c-silicon, Zn at a substitutional site adjacent to Bi at a substitutional site, charge 0, spin 1/2, about Cs symmetry, nucleus: Si with 4 Si at 2.35 to 2.36 Å, 6.05 Å from the atom with the most spin, mean of 2 alike | r²SCAN on HSE06 geometries (remark: probably depends on the cell's size) | net spin on the atom (in its Voronoi cell) 0.025 electrons
alpha-quartz SiO2 (space group P3221), vacancy of O next to interstitial H, net spin 1 μB at charge 0 and 0 μB at charge -1, in a metastable form at charge 0 | DD-r²SCAN (remark: one charge is never the lowest (negative U); one vibration describes it poorly; such values missed their lab check) | Huang Rhys factor (charge 0, from the geometry of charge -1) 79 | effective phonon energy (charge 0, along the 0/-1 configuration coordinate) 28 meV | Huang Rhys factor (charge -1, from the geometry of charge 0) 69 | effective phonon energy (charge -1, along the 0/-1 configuration coordinate) 37 meV | emission width at 0 K (hole capture at charge -1) 0.56 eV
bare (-111) surface of monoclinic HfO₂, F atom (in C5HF6O2; bonded to C, and to Hf of the surface) of reacted hexafluoroacetylacetone (enol) (split into C5HF6O2 (on Hf) and H (on O)), coverage 0.76 per nm² | HSE06 ΔSCF on r²SCAN+rVV10 geometries (remark: not checked against measurements; other products may be lower) | core-level F 1s binding-energy shift (relative to F bonded to C in gaseous Hhfac, a mean over 3 such atoms) -0.81 eV
monoclinic ZrO₂(-111) bearing 4.5 bridging OH per nm² (hydroxylated), reaction O-H* + Zr(OtBu)4 → O-Zr(OtBu)3* + tBuOH (first ligand exchange), 1.33 nm² cell | HSE06-D3(BJ)//r²SCAN+rVV10 | lowest unoccupied level of the slab (after the step, with any gaseous product gone, relative to vacuum) -0.92 eV
magnesium on the hafnium site near the interface of a-HfO₂ on a-SiO₂, 0.2 Å into the amorphous SiO2 from interface 2, at a site bonded to 7 O, Fermi level at the VBM of amorphous HfO2, against hcp Mg and hcp Hf | HSE06 hybrid DFT (remark: one site in one model; includes a wider rearrangement of the stack; not converged with the cell's size; a hybrid's energy for a metal is a doubtful reference; not checked against measurements) | formation energy (charge 0) 5.92 eV
rutile-type TiO₂ with 1 Y on the Ti sublattice and 1 Cl on the O sublattice per 16-formula-unit cell, lowest arrangement found, stress-free, space group Cm, the ideal rutile cell's axes a ≤ b, single domain at 0 K and fixed strain | DFT (PBEsol) (remark: the same calculation in r2SCAN+rVV10 missed its lab check; the rutile cell can't hold a distortion that may lower it; a very soft mode makes the permittivity uncertain along one axis; the cell is polar, so this may be a frozen ferroelectric's response; undoped rutile TiO2 comes out much too soft) | lowest principal static permittivity 32.9 | middle principal static permittivity 135 | highest principal static permittivity 309
single Ge adatom on diamond(111):H with every top C atom bearing one H | r²SCAN+rVV10 (remark: this method missed its lab check on barriers) | hopping diffusion barrier in the easiest direction 0.069 eV
the aqueous cleavage of the Y-O bond of Y(OH)2(H2O)-OY(OH)2(H2O) (a cluster model of Y2O3) by H2O2 (keeping its O-O bond), 3 further explicit waters, etchant at 1 mol/L, a path on which the metal first binds the new group | PBE0-D3(BJ)/SMD//B3LYP-D4 (remark: this method missed its lab check; includes the metal's uptake of water; the metal may hold too few waters; forms with a further bridge, which can be much lower, were left out) | Gibbs energy of the reactant complex relative to the separated reactants (25 °C) -64.1 kJ/mol | Gibbs energy of the intermediate relative to the separated reactants (with the bond whole and a new group other than water on the metal, 25 °C) -73.5 kJ/mol | Gibbs energy of the second transition state relative to the separated reactants (Y-O breaks, 25 °C) -36.8 kJ/mol | Gibbs energy of the product complex relative to the separated reactants (25 °C) -56.2 kJ/mol
surface reaction BH₃_ads → BH₂_ads + H_ads on Ir(211) with 14.6 × 10¹⁴ cm⁻² of preadsorbed F, 1.09 nm² cell | rev-vdW-DF2 (remark: this method missed its lab check on clean surfaces' barriers; the layer rearranges into a higher form than its reference, and a lower one may exist; the layer has a lower arrangement that the search missed; the barrier may be far too high, as the path may not begin at the reactant's lowest pose; the saddle has no imaginary mode on a rigid slab; the saddle is mainly another motion than the bond's breaking) | activation barrier from the adsorbed reactant 0.27 eV
aqueous cleavage of the Si-H bond of Si-H at a corner of a ten-atom cage cut from silicon and capped with H, as on a (111) face (a cluster model of silicon) by HF2⁻ with NH4⁺, 3 further explicit waters, etchant at 1 mol/L, its parts already together, direct path with no adduct | ωB97M-V/SMD//B3LYP-D4 (remark: this method missed its lab check) | gas-phase electronic part of the Gibbs energy barrier at 25 °C 74.9 kJ/mol | continuum solvation part of the Gibbs energy barrier at 25 °C 4.4 kJ/mol | zero-point part of the Gibbs energy barrier at 25 °C -4.5 kJ/mol | thermal enthalpy part of the Gibbs energy barrier at 25 °C 3.6 kJ/mol | entropic (-TΔS) part of the Gibbs energy barrier at 25 °C 46.7 kJ/mol
Bi at the Σ3 (110) twist grain boundary in bcc Mo, one solute atom per 0.84 nm² | r2SCAN meta-GGA (remark: not checked against measurements) | free-surface segregation energy from a substitutional site in bulk Mo (negative if bound) (solute at its most stable site on either fracture surface) -4.16 eV
amorphous InGaO_x (In/Ga = 2/1), In atom (bonded to 7 O; to 6 O without the defect; 3.96 Å from the defect) at an O vacancy (charge 0; the missing O was bonded to 2 In and 2 Ga; nearest metals In at 1.8 Å, Ga at 1.8 Å, In at 2.1 Å, Ga at 2.3 Å and Ga at 3.7 Å) | HSE06 on r²SCAN geometries (remark: such values missed their lab check, which had only other elements; a learned potential made the glass) | quadrupole coupling C_Q of ¹¹⁵In -184 MHz
4H-SiC (space group P63mc), C on Si's site next to P on Si's site, on the quasi-cubic site of Si and the quasi-cubic site of Si, net spin 0 μB at charge +1 and 1 μB at charge 0 | HISS + one-dimensional multiphonon theory with HSE06 coupling (remark: one charge is never the lowest (negative U); from an extrapolated curve; other routes probably dominate; such values missed their lab check badly, and real capture can be far faster) | direct multiphonon capture cross-section at 300 K (electron capture at charge +1) 6.7e-19 cm²
unmodified aluminum (111), ordered monolayer of the phosphonic acid C8H19O3P (R-PO(OH)2 → RPO3* + H2, R = octyl), 3.63 molecules per nm², 1 per cell | rev-vdW-DF2 (remark: this kind of calculation missed its lab check; such tilts were far too large) | tilt of the tails from the surface normal 48 degrees
one N atom replacing one O atom in amorphous In-Ga oxide (In:Ga atomic ratio 1:5) | DD-PBE0 (remark: a learned potential made the glass; not checked against measurements, and a related check on crystals missed; a single hole may be bound too weakly) | standard deviation over sites of the transition level (+1/0) 0.45 eV | standard deviation over sites of the transition level (0/-1) 0.45 eV | standard deviation over sites of the transition level above valence band (+1/0) 0.42 eV | standard deviation over sites of the transition level above valence band (0/-1) 0.42 eV
SiO₂ on (110) silicon, Si atom (bonded to 1 H at 1.49 Å and 3 Si at 2.35 to 2.38 Å; 4.2 Å from the defect's centre; 0.9 Å into the Si from the interface) at interstitial H (charge +1; 0.1 Å into the amorphous SiO2 from the interface) in a stack | PBEsol ΔSCF on HSE06 geometries (remark: atoms' shifts narrowly missed their lab check; one small model of the interface; atoms move off their sites; the frozen core made Si's shifts 12% too large in test molecules) | core-level Si 2p binding-energy shift (relative to the same atom without the defect) 0.35 eV | initial-state part of the Si 2p shift (relative to the same atom without the defect) 0.38 eV | final-state (screening) part of the Si 2p shift (relative to the same atom without the defect) -0.03 eV